{"formula": "Cu3Co3Ta2(010) surface", "sg": "Cm, #8", "case": "t_film = 5.4 Å", "xc": "EAM (force field)", "surface energy per unit area [J/m²]": 2.04}
{"formula": "RhCs4O4(100) surface", "sg": "I4/m, #87", "case": "t_film = 12.9 Å", "xc": "r²SCAN+D3(BJ)", "remark": "not the ground state", "maximum local spin moment [μB]": 1.468}
{"formula": "Ga4ZnAu3La2", "sg": "P-4m2, #115", "case": "neutral V_La center, periodic cell with 30 atoms", "xc": "HSE12", "electronic density of states near the Fermi level (within about 0.4 eV) [states/eV per atom]": 0.354}
{"formula": "ZnPSeS2", "sg": "C2/m", "case": "sheet, 1 layer", "xc": "rVV10", "ionization energy [eV]": 5.97}
{"formula": "MoRh3Al2", "sg": "P4/mmm", "case": "(110) surface, 8.1 Å film", "xc": "HSE", "remark": "doubtful: it includes the strain energy of another functional's geometry", "surface energy per unit area [J/m²]": 2.36}
{"formula": "Fe9PtPd2", "sg": "P-3m1", "case": "(0001) surface, 6.4 Å film", "xc": "PBEsol+SOC", "electronic density of states near the Fermi level (within about 0.2 eV) [states/eV per atom]": 1.302, "maximum local spin moment [μB]": 2.801, "maximum absolute m_orb over all atomic sites [μB]": 0.085}
{"formula": "NiV2TiSi2(11-20) surface", "sg": "R-3m, #166", "case": "t_film = 5.5 Å", "xc": "r²SCAN", "remark": "doubtful", "surface energy per unit area [J/m²]": 1.62}
{"formula": "WNbS2Se2", "sg": "P3m1, #156", "case": "neutral V_Se center (site 4 of 4), periodic cell with 48 atoms", "xc": "HSE", "electronic density of states near the Fermi level (within about 0.4 eV) [states/eV per atom]": 0.213}
{"formula": "CuPd2Fe(100) surface", "sg": "I4/mmm, #139", "case": "t_film = 9.7 Å", "xc": "r²SCAN", "surface energy per unit area [J/m²]": 1.88}
{"formula": "Ni2Co(001) surface", "sg": "Immm, #71", "case": "t_film = 3.7 Å", "xc": "GGA-PBEsol", "WF [eV]": 4.63}
{"formula": "SnTiHfSe2S4", "sg": "Cm, #8", "xc": "r²SCAN+D3(BJ)", "conduction-band effective mass [m₀]": 0.76}
{"formula": "ordered Li3Ta0.5Nb0.5O4", "sg": "P-1, #2", "xc": "BLYP", "remark": "doubtful: it includes the strain energy of another functional's geometry", "E_form [eV atom⁻¹]": -2.70}